DFT results

At the N12 level, LaGe4C4 (P-6m2) shows a volume of 19 Å³ per atom.
According to r2SCAN-L, Zr6GeSb2 (P-62c) (remark: doubtful: it includes the strain energy of another functional's geometry) has a formation energy of -0.6 eV per atom.
According to HSE06 hybrid DFT, CsRbO8BrCl (R3m) has a calculated band gap of 5.9 eV.
According to DFT (PBEsol), Sr2ScAuO6 (Fm-3m) (at a pressure of 3 GPa) has a calculated smallest direct gap of 1.695 eV.
According to DFT (PBEsol), LiSeO2F (P21/m) has a formation energy of -1.6 eV per atom.
According to r2SCAN+D3(BJ), CSe2 (P42/mnm) (P42/mnm before relaxation) has a formation energy of 0.7 eV per atom.
According to MACE-MPA-0 (machine-learned potential), CsTmS2 (P63/mmc) has a volume of 29 Å³ per atom.
According to PET-OMat-S (machine-learned potential), Ba2Ca2LiZn (Amm2) has a formation energy of -0.1 eV per atom.
According to DFT (PBEsol), Ca4TiRuO8 (Cmmm) has a volume of 12 Å³ per atom.
At the MACE-MPA-0 (machine-learned potential) level, GaAl6NAs6 (Cm) shows a shear modulus (Hill average) of 31.31 GPa, a Young's modulus (Hill average) of 82.63 GPa, a Poisson's ratio (Hill average) of 0.319, a Vickers hardness (empirical estimate) of 4.728 GPa, a longitudinal speed of sound in a polycrystal of 5.515 km/s and a transverse speed of sound in a polycrystal of 2.841 km/s.
According to DFT (PBEsol), Eu2STe (P4/mmm) (uniaxial strain ∥ [100]: +3%) (remark: doubtful: the average over energy may be far from the value at the Fermi level itself, and can even change the other way) has a density of states within about 0.2 eV of the Fermi level of 2.129 states/eV per atom.
At the PBEsol+D3(BJ) level, SrBi2O6 (P-31m) (+1% uniaxial strain along [11-20]) shows a calculated smallest direct gap of 1.496 eV.